Calculated properties

monoclinic zirconium dioxide (P2_1/c), C–Sr complex (C(O)–Sr(Zr)), charge -1, spin 1/2, on the O site with 3 Zr at a mean 2.09 Å, about C1 symmetry, nucleus: O with 4 Zr at 2.13 to 2.27 Å, 2.71 Å from the atom with the most spin | DFT-HSE06 | atomic p spin population ρ_p (PAW sphere): 0.008 electrons
baddeleyite-type hafnia, In–Cu complex (In(Hf)–Cu(i)), charge +1, spin 1/2, about C1 symmetry, nucleus: O with 1 Cu at 1.91 Å, 2 Hf at 2.09 to 2.18 Å and 1 In at 2.24 Å, 1.91 Å from the atom with the most spin | DFT-HSE06 | atomic p spin population ρ_p (PAW sphere): 0.071 electrons
alpha-Al2O3 (R-3c), Ge on Al's site next to Zn on Al's site, charge +1, spin 1/2, about C1 symmetry, nucleus: O with 4 Al at 1.86 to 1.98 Å, 4.62 Å from the atom with the most spin | DFT-HSE06 | atomic p spin population ρ_p (PAW sphere): 0.025 electrons